Computed values

compound; space group; measured; functional; remark; result
simple cubic Ge; Pm-3m; "Ge (Fd-3m): Poisson's ratio 0.278 (close to -s12/s11, cube-axis value), longitudinal speed of sound 5.18 km/s (293 K), transverse speed of sound 3.1 km/s (293 K); Ge (diamond, Fd-3m): Debye temperature 374 K (300 K)"; PBEsol; -; "elastic constant C44 11.40 GPa; polycrystalline Poisson's ratio ν (Hill average) 0.354; longitudinal acoustic velocity (polycrystalline average) 4.271 km/s; transverse sound velocity v_t of the polycrystalline aggregate 2.028 km/s; θ_D from the mean sound velocity 254.7 K"
ScNbMnCo; P4mm, tetragonal; -; PET-OMat-S (machine-learned potential); -; "elastic constant C44 41.54 GPa; polycrystalline Poisson's ratio ν (Hill average) 0.317; longitudinal acoustic velocity (polycrystalline average) 5.645 km/s; transverse sound velocity v_t of the polycrystalline aggregate 2.921 km/s; θ_D from the mean sound velocity 395.3 K"
Ta4CN; P312, trigonal; -; PET-MAD-S 1.6 (machine-learned potential); -; "elastic constant C44 157.2 GPa; polycrystalline Poisson's ratio ν (Hill average) 0.288; longitudinal acoustic velocity (polycrystalline average) 5.246 km/s; transverse sound velocity v_t of the polycrystalline aggregate 2.864 km/s; θ_D from the mean sound velocity 398.9 K"
Zr2OsCo3; R-3m, rhombohedral; -; MACE-MPA-0 (machine-learned potential); -; "elastic constant C44 62.73 GPa; polycrystalline Poisson's ratio ν (Hill average) 0.355; longitudinal acoustic velocity (polycrystalline average) 5.102 km/s; transverse sound velocity v_t of the polycrystalline aggregate 2.418 km/s; θ_D from the mean sound velocity 331.0 K"
CdHgSSe; P3m1, trigonal; -; Stillinger-Weber (force field); -; "elastic constant C44 25.11 GPa; polycrystalline Poisson's ratio ν (Hill average) 0.297; longitudinal acoustic velocity (polycrystalline average) 3.801 km/s; transverse sound velocity v_t of the polycrystalline aggregate 2.042 km/s; θ_D from the mean sound velocity 228.1 K"
body-centered cubic W; -; C44 151 GPa (bcc, single crystal, 298 K), Poisson's ratio 0.28 (bcc), longitudinal speed of sound 5174 m/s (bcc, 298 K), transverse speed of sound 2.89 km/s (ultrasonic), Debye temperature 383 K (calorimetric, limit T to 0 K); PBE; -; "elastic constant C44 146.6 GPa; polycrystalline Poisson's ratio ν (Hill average) 0.286; longitudinal acoustic velocity (polycrystalline average) 5.176 km/s; transverse sound velocity v_t of the polycrystalline aggregate 2.834 km/s; θ_D from the mean sound velocity 373.2 K"
CdInAlO4; R3m; -; SevenNet-0 (machine-learned potential); -; "elastic constant C44 24.62 GPa; polycrystalline Poisson's ratio ν (Hill average) 0.390; longitudinal acoustic velocity (polycrystalline average) 5.701 km/s; transverse sound velocity v_t of the polycrystalline aggregate 2.426 km/s; θ_D from the mean sound velocity 349.6 K"
Zr2Ni8AgGa; R3m; -; SevenNet-l3i5 (machine-learned potential); -; elastic constant C44 42.97 GPa
MgHfO3; R3m, rhombohedral; -; PBE; -; elastic constant C44 -0.02 GPa
TiIrSi2; P4/mmm, tetragonal; -; MACE-MPA-0 (machine-learned potential); doubtful: it relaxed to a cell whose proportions differ from the given one's by over 8%; "elastic constant C44 54.78 GPa; polycrystalline Poisson's ratio ν (Hill average) 0.401; longitudinal acoustic velocity (polycrystalline average) 5.732 km/s; transverse sound velocity v_t of the polycrystalline aggregate 2.328 km/s; θ_D from the mean sound velocity 330.1 K"
Ni2CuAl2; P3m1; -; EAM (force field); -; "elastic constant C44 17.91 GPa; polycrystalline Poisson's ratio ν (Hill average) 0.420; longitudinal acoustic velocity (polycrystalline average) 4.865 km/s; transverse sound velocity v_t of the polycrystalline aggregate 1.808 km/s; θ_D from the mean sound velocity 247.5 K"
FeIrNi2; P-3m1, trigonal; -; PET-OMat-S (machine-learned potential); -; "elastic constant C44 74.40 GPa; polycrystalline Poisson's ratio ν (Hill average) 0.318; longitudinal acoustic velocity (polycrystalline average) 5.190 km/s; transverse sound velocity v_t of the polycrystalline aggregate 2.684 km/s; θ_D from the mean sound velocity 387.5 K"
Sr2HfNbO6; P4/mmm, tetragonal; -; SevenNet-0 (machine-learned potential); -; elastic constant C44 51.80 GPa
MgGeN2; P-6m2, hexagonal; -; PET-OMat-S (machine-learned potential); -; elastic constant C44 133.0 GPa
NiAs2O6; P-31m, trigonal; -; PET-OMat-S (machine-learned potential); -; "elastic constant C44 52.23 GPa; polycrystalline Poisson's ratio ν (Hill average) 0.273; longitudinal acoustic velocity (polycrystalline average) 6.705 km/s; transverse sound velocity v_t of the polycrystalline aggregate 3.746 km/s; θ_D from the mean sound velocity 572.1 K"
PdAgAl4; P4/mmm, tetragonal; -; PET-OMat-S (machine-learned potential); -; elastic constant C44 50.35 GPa